CaFe2Al3 (P4/mmm), [110]–[001] shear strain: +1.12% by PBEsol (remark: doubtful: it relaxed to a cell whose proportions differ from the given one's by over 8%) => total magnetic moment per atom 0.2 μ_B/atom